Task: estimate the r2SCAN result for an Ag–H defect pair (Ag_Zn–Hᵢ) in ZnO (net charge 0 e) (remark: such values missed their lab check, which had only other elements).
Answer: initial-state Zn 2p binding-energy shift from the perfect crystal (mean over 2 atoms 3.1 Å from the defect's centre) 0.30 eV, initial-state Zn 2p binding-energy shift from the perfect crystal (one atom 3.2 Å from the defect's centre) 0.29 eV, initial-state Zn 2p binding-energy shift from the perfect crystal (one atom 3.4 Å from the defect's centre) -0.01 eV, initial-state Zn 2p binding-energy shift from the perfect crystal (one atom 3.5 Å from the defect's centre) -0.01 eV and initial-state Zn 2p binding-energy shift from the perfect crystal (mean over 2 atoms 3.6 Å from the defect's centre) 0.03 eV

Task: estimate the r2SCAN result for a Mg–H defect pair (Mg_Zn–Hᵢ) in monoclinic InGaZnO₄ (P2/m, No. 10) (+1 charge state, Ga and Zn arranged in ordered rows) (remark: such values missed their lab check, which had only other elements).
Answer: initial-state Zn 2p binding-energy shift from the perfect crystal (one atom 4.2 Å from the defect's centre) 0.23 eV and initial-state Ga 2p binding-energy shift from the perfect crystal (one atom 4.2 Å from the defect's centre) 0.21 eV